WRh3 [Pmmn], (001) surface, 9.5 Å film by HSEsol -> DOS within ~0.2 eV of E<sub>F</sub> 0.657 states/eV per atom
hexagonal intermetallic Au<sub>2</sub>Cu<sub>3</sub>In [P-62m, no. 189] by r2SCAN+SOC -> DOS within ~0.2 eV of E<sub>F</sub> 0.331 states/eV per atom
Sc5GeTe4 [I4/m], (100) surface, 13.7 Å film by HSE -> DOS within ~0.2 eV of E<sub>F</sub> 0.522 states/eV per atom
monoclinic intermetallic Nb<sub>3</sub>WMo<sub>6</sub>(010) [P2<sub>1</sub>/m, no. 11], 8.9 Å film by HSE12s -> DOS within ~0.2 eV of E<sub>F</sub> 0.607 states/eV per atom